At the r2SCAN+rVV10 with HSE06 band edges level, Ir(001) on Sb2O3(100) (valentinite structure) shows a ΦBn of 1.79 eV.